First-principles data

| Formula | Case | Method | Remark | log10 of the reactive sticking coefficient at 300 °C, neglecting site blocking by the layer |
|---|---|---|---|---|
| reaction Co(iPr-dad)2* → Co(CH3CH(CH3)NCHCNCH(CH3)CH3)(iPr-dad)* + H* on Si-terminated CoSi2(111) precovered with 2.0 N(CH3)2 per nm² | 1.49 nm² cell, iPr-dad: 1,4-diisopropyl-1,4-diazabutadiene | harmonic transition-state theory on optB88-vdW//rev-vdW-DF2 | the same calculation in rev-vdW-DF2 missed its lab check on clean surfaces' barriers; the barrier may be too high, as the path starts above the reactants' lowest state; any barrier to entering the layer is left out; may be too fast, as any rise to the separated fragments isn't counted | -2.7 |
| CH3CH(CH3)OH* → CH3C(CH3)OH* + H* over Mo(110) carrying 1.1 PhMe/nm² | simulation cell of 1.75 nm² in the surface plane | harmonic transition-state theory on r2SCAN+rVV10//rev-vdW-DF2 | the same calculation in rev-vdW-DF2 missed its lab check on clean surfaces' barriers; any barrier to entering the layer is left out; may be too fast, as any rise to the separated fragments isn't counted | -2.1 |
| CH3CH(CH3)OH(ads) → CH3C(CH3)OH(ads) + H(ads) on Ru(0001) at a CH2CHCH2 precoverage of 2.9 nm⁻² | simulation cell of 1.02 nm² in the surface plane | harmonic transition-state theory on rev-vdW-DF2 | this method missed its lab check on clean surfaces' barriers; any barrier to entering the layer is left out; may be too fast, as any rise to the separated fragments isn't counted | -6.2 |
| the reaction SiHCl3* → SiCl3* + H* on Si-terminated tetragonal WSi2(112) precovered with 6.4 Br per nm² | 1.24 nm² cell | harmonic transition-state theory on RPBE//rev-vdW-DF2 | the layer has a lower arrangement that the search missed; the barrier may be too high, as the path starts above the reactants' lowest state; the surface itself rearranges; the layer rearranges into a higher form than its reference, and a lower one may exist; may be too fast, as any rise to the separated fragments isn't counted | -28.7 |
| Si3H8* → SiH3SiH2SiH2* + H* on NiSi(111) (Ni/Si-terminated) with 1.9 nm⁻² of preadsorbed N,N'-dimethylacetamidinate | 1.54 nm² cell, Me-amd: N,N'-dimethylacetamidinate | harmonic transition-state theory on optB88-vdW//rev-vdW-DF2 | the same calculation in rev-vdW-DF2 missed its lab check on clean surfaces' barriers; the layer rearranges into a higher form than its reference, and a lower one may exist; the search may have missed a lower arrangement of the layer; the saddle is mainly another motion than the bond's breaking; may be too fast, as any rise to the separated fragments isn't counted; a reactant or product has no intact minimum | -2.6 |
| CH3OH(ads) → CH3O(ads) + H(ads) on Ir(211) at a CO precoverage of 9.1 nm⁻² | simulation cell of 1.09 nm² in the surface plane | harmonic transition-state theory on optB88-vdW//rev-vdW-DF2 | the same calculation in rev-vdW-DF2 missed its lab check on clean surfaces' barriers; any barrier to entering the layer is left out | -4.2 |
| surface reaction NiCl2_ad → NiCl_ad + Cl_ad on Si-terminated NiSi2(111) in the presence of 6.1 coadsorbed I per nm² | simulation cell of 1.15 nm² in the surface plane | harmonic transition-state theory on r2SCAN+rVV10//rev-vdW-DF2 | the same calculation in rev-vdW-DF2 missed its lab check on clean surfaces' barriers; any barrier to entering the layer is left out; further bonds break past the saddle | 0.0 |
| the reaction chd* → cyclo[CH2CHCHCHCHCH]* + H* on Rh(111) precovered with 1.9 acac per nm² | 1.57 nm² cell, acac: acetylacetonate, chd: 1,3-cyclohexadiene | harmonic transition-state theory on RPBE//rev-vdW-DF2 | any barrier to entering the layer is left out; may be too fast, as any rise to the separated fragments isn't counted | -8.8 |